K₂CdCl₄(100) surface (C2/m), t_film = 5.7 Å | HSE06 | surface formation energy 0.2 J/m^2
Ag₂SnS₂Te(100) surface (Cmc2₁), t_film = 18.4 Å | HISS (remark: doubtful: it includes the strain energy of another functional's geometry) | surface formation energy 0.2 J/m^2